DFT results

Q: What does r2SCAN meta-GGA give for Mg4HfIn5 [P4/mmm, #123]?
A: The real permittivity ε′ at 633 nm is -19 and the imaginary part of the dielectric constant at a wavelength of 633 nm is 25.

Task: estimate the r2SCAN meta-GGA result for La2Ni3IrAs4 [P-4m2, #115].
Answer: volume 17.5 Å³/atom